First-principles data

With HSE06, on the structure from r2SCAN+U, we obtain for beta-FeSO$_4$ an optical permittivity ε$_{opt}$ of 2.80.
Calculations on matlockite-type PbBrF with r²SCAN yield an optical permittivity ε$_{opt}$ of 4.80, a lowest optical phonon frequency at Γ of 38 cm⁻¹, a max. Gamma-point phonon frequency (incl. LO/TO splitting) of 341 cm⁻¹ and an average frequency of the IR-active modes of 50 cm⁻¹.
Calculations on monoclinic LiMgScWN$_4$ in Pc with r²SCAN yield an optical permittivity ε$_{opt}$ of 5.81, a lowest optical phonon frequency at Γ of 108 cm⁻¹, a max. Gamma-point phonon frequency (incl. LO/TO splitting) of 892 cm⁻¹ and an average frequency of the IR-active modes of 399 cm⁻¹.
Calculations on rhombohedral TiGeO$_3$ in R$\bar{3}$ with r2SCANh yield an optical permittivity ε$_{opt}$ of 4.90, a lowest optical phonon frequency at Γ of 44 cm⁻¹ and a max. Gamma-point phonon frequency (incl. LO/TO splitting) of 754 cm⁻¹.
Calculations on columbite-type NiV2O6 in Pbcn with HSE06, on the structure from r2SCAN+U yield an optical permittivity ε$_{opt}$ of 6.28.
With r²SCAN, we obtain for tetragonal beta-Bi$_2$O$_3$ an optical permittivity ε$_{opt}$ of 5.71, a frequency of the lowest-lying optical mode of 30 cm⁻¹, a max. Gamma-point phonon frequency (incl. LO/TO splitting) of 646 cm⁻¹, a lowest polar phonon frequency of 48 cm⁻¹ and a Reststrahlen band width (Re ε < 0) within 30–330 cm⁻¹ of 18 cm⁻¹.
Calculations on double perovskite Sr2AlTaO6 in Fm-3m with PBE0 yield an optical permittivity ε$_{opt}$ of 3.84, a lowest optical phonon frequency at Γ of 43 cm⁻¹ and a max. Gamma-point phonon frequency (incl. LO/TO splitting) of 880 cm⁻¹.
With r²SCAN, we obtain for tetragonal NaBa$_4$Al$_2$B$_8$O$_{18}$Cl$_3$ in P4$_2$nm an optical permittivity ε$_{opt}$ of 2.76, a lowest optical phonon frequency at Γ of 11 cm⁻¹, a max. Gamma-point phonon frequency (incl. LO/TO splitting) of 1455 cm⁻¹ and an average frequency of the IR-active modes of 121 cm⁻¹.
With r²SCAN, we obtain for trigonal Al$_2$Ti$_2$SnGeSiO$_{13}$ in P3 an optical permittivity ε$_{opt}$ of 3.66, a lowest optical phonon frequency at Γ of 108 cm⁻¹ and a max. Gamma-point phonon frequency (incl. LO/TO splitting) of 1219 cm⁻¹.
Calculations on rhombohedral Ti$_3$NbB$_3$O$_{13}$ in R3 with r²SCAN yield an optical permittivity ε$_{opt}$ of 4.74, a lowest optical phonon frequency at Γ of 143 cm⁻¹ and a max. Gamma-point phonon frequency (incl. LO/TO splitting) of 1186 cm⁻¹.
With r²SCAN, we obtain for chalcopyrite CaGeN$_2$ an optical permittivity ε$_{opt}$ of 5.20, a lowest optical phonon frequency at Γ of 145 cm⁻¹ and a max. Gamma-point phonon frequency (incl. LO/TO splitting) of 812 cm⁻¹.
Calculations on Li2CaSn2Te4 in R3m with r2SCANh yield an optical permittivity ε$_{opt}$ of 11.53, a lowest optical phonon frequency at Γ of 14 cm⁻¹ and a max. Gamma-point phonon frequency (incl. LO/TO splitting) of 340 cm⁻¹.
Calculations on rhombohedral WTe$_2$ in R3m with HSE06+D3 yield an optical permittivity ε$_{opt}$ of 15.29, a lowest optical phonon frequency at Γ of 134 cm⁻¹ and a max. Gamma-point phonon frequency (incl. LO/TO splitting) of 263 cm⁻¹.
With HSEsol, we obtain for tetragonal Li$_2$Zr$_3$Pt$_2$AuIn$_3$ in I$\bar{4}$m2 an optical permittivity ε$_{opt}$ of 16.61, a lowest optical phonon frequency at Γ of 76 cm⁻¹ and a max. Gamma-point phonon frequency (incl. LO/TO splitting) of 395 cm⁻¹.
Calculations on trigonal Mn$_6$Sb$_2$S$_9$ in P$\bar{3}$1m with HSE06, on the structure from r2SCAN+rVV10 yield an optical permittivity ε$_{opt}$ of 9.76.
With r²SCAN, we obtain for triclinic ZnIn$_3$AsSe$_4$ in P1 an optical permittivity ε$_{opt}$ of 7.58.
With r2SCAN0, we obtain for monoclinic Na$_2$Hf$_3$O$_6$(O$_2$) in P2$_1$/m an optical permittivity ε$_{opt}$ of 2.69, a lowest optical phonon frequency at Γ of 49 cm⁻¹ and a max. Gamma-point phonon frequency (incl. LO/TO splitting) of 955 cm⁻¹.
Calculations on Ba2ScPaO6 in C2/m with LDA yield an optical permittivity ε$_{opt}$ of 4.74, a lowest optical phonon frequency at Γ of 50 cm⁻¹, a max. Gamma-point phonon frequency (incl. LO/TO splitting) of 763 cm⁻¹ and an average frequency of the IR-active modes of 157 cm⁻¹.
Calculations on NiTiO3 in R3c with HSE06, on the structure from r2SCAN+U yield an optical permittivity ε$_{opt}$ of 5.23.
Calculations on LuYB2O6 in C2/m with r2SCAN0 yield an optical permittivity ε$_{opt}$ of 3.12, a lowest optical phonon frequency at Γ of 95 cm⁻¹ and a max. Gamma-point phonon frequency (incl. LO/TO splitting) of 1260 cm⁻¹.
Calculations on SrGa2As2O in P63mc with r2SCANh yield an optical permittivity ε$_{opt}$ of 7.72, a lowest optical phonon frequency at Γ of 41 cm⁻¹ and a max. Gamma-point phonon frequency (incl. LO/TO splitting) of 659 cm⁻¹.
Calculations on cubic Fr$_2$Mg$_2$(SO$_4$)$_3$ in P2$_1$3 with HSE06 yield an optical permittivity ε$_{opt}$ of 2.54, a lowest optical phonon frequency at Γ of 43 cm⁻¹ and a max. Gamma-point phonon frequency (incl. LO/TO splitting) of 1249 cm⁻¹.
Calculations on AlGeO3 in C2/m with HSE06 yield an optical permittivity ε$_{opt}$ of 3.44, a lowest optical phonon frequency at Γ of 144 cm⁻¹ and a max. Gamma-point phonon frequency (incl. LO/TO splitting) of 899 cm⁻¹.
With r²SCAN, we obtain for CaScB3O7 in Cmm2 an optical permittivity ε$_{opt}$ of 3.46, a lowest optical phonon frequency at Γ of 134 cm⁻¹ and a max. Gamma-point phonon frequency (incl. LO/TO splitting) of 1327 cm⁻¹.
With HSE06, we obtain for Na2NiC6 in P4/mmm an optical permittivity ε$_{opt}$ of 4.21, a lowest optical phonon frequency at Γ of 71 cm⁻¹ and a max. Gamma-point phonon frequency (incl. LO/TO splitting) of 2107 cm⁻¹.
As measured, SiC (phase not stated) has an electronic permittivity of 6.7 (approximate). With r2SCANh, we obtain for SiC in Pa-3 an optical permittivity ε$_{opt}$ of 8.90, a lowest optical phonon frequency at Γ of 270 cm⁻¹ and a max. Gamma-point phonon frequency (incl. LO/TO splitting) of 928 cm⁻¹.
With B3LYP, we obtain for rhombohedral CaGe$_3$Se$_4$ in R3m an optical permittivity ε$_{opt}$ of 10.50, a lowest optical phonon frequency at Γ of 61 cm⁻¹ and a max. Gamma-point phonon frequency (incl. LO/TO splitting) of 217 cm⁻¹.
With r2SCAN0, we obtain for trigonal Ba$_2$HgF$_6$ in P$\bar{3}$m1 an optical permittivity ε$_{opt}$ of 2.50, a lowest optical phonon frequency at Γ of -131 cm⁻¹ and a max. Gamma-point phonon frequency (incl. LO/TO splitting) of 449 cm⁻¹.
With HSE06, we obtain for monoclinic MoB$_2$O$_6$ in C2 an optical permittivity ε$_{opt}$ of 2.28, a lowest optical phonon frequency at Γ of -25 cm⁻¹ and a max. Gamma-point phonon frequency (incl. LO/TO splitting) of 1506 cm⁻¹.
Calculations on KLuO2 in R-3m with HSE06 yield an optical permittivity ε$_{opt}$ of 3.24, a lowest optical phonon frequency at Γ of 101 cm⁻¹ and a max. Gamma-point phonon frequency (incl. LO/TO splitting) of 527 cm⁻¹.
Calculations on hexagonal LiBC in P6$_3$/mmc with r²SCAN yield an optical permittivity ε$_{opt}$ of 10.12, a lowest optical phonon frequency at Γ of 178 cm⁻¹, a max. Gamma-point phonon frequency (incl. LO/TO splitting) of 1277 cm⁻¹, a lowest polar phonon frequency of 359 cm⁻¹ and a static birefringence of 0.14.
Calculations on monoclinic Cs$_3$Nb$_2$SbO$_6$F$_6$ in P2/c with r²SCAN yield an optical permittivity ε$_{opt}$ of 3.38, a lowest optical phonon frequency at Γ of 39 cm⁻¹, a max. Gamma-point phonon frequency (incl. LO/TO splitting) of 917 cm⁻¹ and an average frequency of the IR-active modes of 113 cm⁻¹.